formula; space group; case; functional; isotropic ¹⁷O hyperfine constant A_iso [MHz]; anisotropic ¹⁷O hyperfine coupling constant b (A∥ = a + 2b) [MHz]; local spin population from Voronoi analysis [electrons]; s-orbital spin population in the atom's PAW sphere [electrons]; PAW-sphere p spin population of the atom [electrons]
monoclinic HfO2; P21/c; Y on Hf's site next to interstitial Cu, charge +1, spin 1/2, about C1 symmetry, nucleus: O with 1 Cu at 1.90 Å, 2 Hf at 2.13 to 2.14 Å and 1 Y at 2.30 Å, 1.9 Å from the atom with the most spin; HSE; -30.9; -16.5; 0.090; 0.004; 0.077